Calculated properties

At the r²SCAN+rVV10 level, antipolar o-Hf0.5Zr0.5O2 (Pbca) with 3.12% Be cation substitution compensated by 1.56% vacancies on the O sublattice (lattice-matched to the polar phase's (111) plane under -2% biaxial strain, own minimum-energy orientation, cation disorder from a single Zr16Hf15BeO63 SQS) shows a Bader charge of Be (average) of 1.76 e, a Bader charge of Hf (average) of 2.72 e, a Bader charge of Zr (average) of 2.68 e and a Bader charge of O (average) of -1.36 e.